DFT results

r2SCAN+rVV10//rev-vdW-DF2 run on elementary step CHC(O)O* + * → CC(O)O* + H* on Ir(211) (remark: not checked against measurements) finished: reaction energy with each species adsorbed separately = -0.54 eV
ωB97M-V//r2SCAN+rVV10 run on MeOH adsorbed on fluorinated monoclinic HfO2(-111), with 18.3 F per nm², coverage 0.76 per nm², intact (remark: not checked against measurements; the surface is metastable, as it has a lower form; a bond of the surface opens) finished: adsorption energy, negative when adsorption is favourable = -1.33 eV
scalar-relativistic r2SCAN run on Al–Fe pair (neutral atoms, isolated), lowest electronic state found, spin-unrestricted finished: ⟨S**2⟩ at r = 1 Å = 0.76, ⟨S**2⟩ at r = 1.1 Å = 0.77, ⟨S**2⟩ at r = 1.2 Å = 3.79, ⟨S**2⟩ at r = 1.3 Å = 3.79, ⟨S**2⟩ at r = 1.4 Å = 3.80, ⟨S**2⟩ at r = 1.5 Å = 3.82
transition-state theory on r2SCAN+rVV10 run on clean TiN(100) surface, reaction Ru(EtCp)2 → C14H17Ru* + H* (by C-H scission, on the surface's metal atoms; Ru(EtCp)2 = bis(ethylcyclopentadienyl)ruthenium) at a full inhibitor layer of acetic acid (bound by AcOH → C2H3O2* + ½ H2; 5.6 per nm²), less one molecule per cell,, 1.78 nm² cell, gas at 10 Pa (remark: not checked against measurements; no saddle was found; the products lie above the transition state; with estimated vibrations) finished: lg of the reactive collision probability at the surface at 250 °C = -8.0
HSE06 ΔSCF on r2SCAN+rVV10 geometries run on bare monoclinic-phase ZrO₂ (-111) substrate, C atom (bonded to H, 2 C and Ru, and to Zr of the surface) of intact adsorbed Ru(EtCp)2, coverage 0.75 per nm² (remark: its lab check passed, but had no case like this) finished: C 1s core ionization energy (relative to the vacuum level of the surface with no adsorbate, calibrated using one experimental peak) = 289.92 eV
HSE run on N on O's site in amorphous InGaZnO4 of low density (4.75 g/cm³), at an O site originally bonded to Ga at 1.83 Å, Zn at 2.00 Å, In at 2.06 Å (remark: a learned potential made the glass; not checked against measurements, and a related check on crystals missed; a single hole may be bound too weakly; one site in one model) finished: U_eff = 0.89 eV
rev-vdW-DF2//r2SCAN+rVV10 run on a-Al₂O₃ slab with 7.2 surface OH per nm², reaction [C6H5N]H* + AlMe2(OiPr) → [C6H5N]AlMe(OiPr)* + CH4 (AlMe2(OiPr) = isopropoxodimethylaluminium) at a full inhibitor layer of aniline (bound by aniline + OH* → C6H6N* + H2O; 4.5 per nm²), less one molecule per cell,, 1.11 nm² cell (remark: not checked against measurements; one patch of a glass that a learned potential made; the slab has a lower form) finished: energy of the transition state with respect to the separated reactants = 0.12 eV, E_a from the adsorbed state = 0.94 eV, adsorbed-product state energy with respect to the isolated reactants = -1.11 eV, energy of the separated products relative to the separated reactants = -1.18 eV
LAK on r2SCAN geometries run on amorphous phase of In-Ga-Zn-O with 5:1:6 cation stoichiometry, O atom (bonded to 4 Zn; 3.41 Å from the defect) at interstitial H (charge +1; as a hydroxyl; nearest metals Zn at 2.3 Å, In at 2.4 Å, In at 2.5 Å, Zn at 2.6 Å and In at 3.0 Å) (remark: such values missed their lab check; a learned potential made the glass) finished: C_Q(¹⁷O) = -1.64 MHz
r²SCAN run on MgCu2 (space group Fd-3m) (remark: not checked against measurements) finished: resistivity–mean free path product, constant-λ approximation = 8.01 ×10⁻¹⁶ Ω m²
DD-RSH-CAM run on ordered Ge₀.₂₅Si₀.₇₅ (space group P-4m2), F at the Ge position (F_Ge), an ordered alloy (remark: unreliable, as a larger cell changes the relaxation energy greatly; this method missed its lab check on levels) finished: avg. phonon energy (e⁻ capture at q = +1) = 30 meV
r²SCAN run on nitrogen replacing a dangling-bond carbon atom back-bonded to three silicon atoms close to the interface of SiO₂ with the polar surfaces of 4H-SiC, 1.0 Å into the 4H-SiC from interface 2, the C face, (000-1), of 4H-SiC against SiO2 (remark: one site in one model; shallow levels aren't counted) finished: energetically favored charge state across the whole 4H-SiC bandgap = 0.00 e
r²SCAN run on heavily doped GaAs (F-43m) with 3.12% substitution of Ga by Si ([Si] = 6.9×10²⁰ cm⁻³), periodic array of neutral dopants, at the undoped r2SCAN lattice, no spin-orbit coupling (remark: not checked against measurements) finished: ΔE_C on doping, lowest sublevel of the split edge = -0.108 eV, spectral weight carried by the lowest level arising from the conduction-band-edge splitting = 91 %, ΔE_C on doping, 2nd-lowest sublevel of the split edge = 0.265 eV, CB-edge spectral weight in the 2nd-lowest split level = 8 %
CCSD(T)//ωB97X-D3(BJ) run on the gas-phase dissociative electron attachment e⁻ + GaCl2(SMe) → GaCl(SMe)⁻ + Cl (remark: not checked against measurements) finished: thermodynamic threshold energy at 0 K = 1.63 eV
r²SCAN run on c-indium oxide, Ge–N defect pair (Ge_In–N_O), charge 0, C1 symmetry, atom: the defect's N, with 1 Ge, 3 In and 1 O as neighbours finished: on-site force constant along the stiffest axis (all other atoms fixed) = 22.7 eV/Å², middle eigenvalue of the on-site force-constant matrix with all other atoms held fixed = 14.5 eV/Å², minimum principal value of the onsite force-constant tensor Φ_ii (all other atoms clamped) = 12.7 eV/Å²
B2GP-PLYP-D3(BJ)//ωB97X-D3(BJ) run on gas-phase PF₃⁺ formation via e⁻ + Pt(PF₃)₄ → Pt(PF₃)₃ + PF₃⁺ + 2e⁻ (remark: not checked against measurements) finished: thermodynamic threshold energy at 0 K = 12.66 eV
harmonic transition-state theory on RPBE//rev-vdW-DF2 run on elementary step CH₃C(CH)C(CH₂)CH₃* + * → CH₃C(CH)C(CH)CH₃* + H* on Ru(10-11) finished: log₁₀ of the forward rate constant k_f (s⁻¹) at 200 °C = 10.8, log₁₀ of the forward rate constant k_f (s⁻¹) at 300 °C = 11.2, log₁₀ of the forward rate constant k_f (s⁻¹) at 400 °C = 11.5, 300 °C reverse rate constant per site at unit coverages, log10(k/s⁻¹) = 5.7